Simulation summary

- HfZr2S2Te3Se (Cm): rVV10 formation energy -1.17 eV/atom
- HfPtS3Se (Pm), sheet, 1 layer: MS-PBEl (remark: doubtful: it includes the strain energy of another functional's geometry) formation energy -0.88 eV/atom
- cubic Al₂NiPt (Fm3̄m): PBEsol formation energy -0.82 eV/atom
- orthorhombic GaHg₂CsSe₄ (I222): r²SCAN formation energy -0.71 eV/atom
- rhombohedral Zr₅Se₈ (R3̄m): r²SCAN formation energy -1.59 eV/atom
- triclinic bismuth orthotantalate: MACE-MPA-0+D3(BJ) (machine-learned potential) formation energy -2.47 eV/atom
- rhombohedral CuRb₅Sb₂ (R3̄m): PBEsol formation energy -0.33 eV/atom
- UTcC2 (Pnma): HSE06 (remark: doubtful: it includes the strain energy of another functional's geometry) formation energy -0.30 eV/atom
- cubic Zn₄MnZr (F4̄3m): PBEsol formation energy -0.14 eV/atom
- NiZnGa (P42/mmc): MACE-MPA-0 (machine-learned potential) formation energy -0.28 eV/atom
- hexagonal ZnTi₄N₃ (P6₃/mmc): PBEsol formation energy -1.55 eV/atom
- orthorhombic barium zinc oxide (BaZnO₂) (Pna2₁): MACE-MPA-0+D3(BJ) (machine-learned potential) formation energy -2.13 eV/atom
- hexagonal Al₃CuMoNb (P6₃mc): OFR2 (remark: doubtful: it includes the strain energy of another functional's geometry) formation energy -0.34 eV/atom
- tetragonal Cs₂GeF₂Cl₄ (I4/mmm): LDA (remark: doubtful: it includes the strain energy of another functional's geometry) formation energy -2.05 eV/atom
- monoclinic CuIrCa₄ (C2/c): r2SCAN+D3(BJ)-ATM+SOC (remark: doubtful: it includes the strain energy of another functional's geometry) formation energy -0.20 eV/atom
- SbH4Br (P4/nmm): rev-vdW-DF2 formation energy 0.08 eV/atom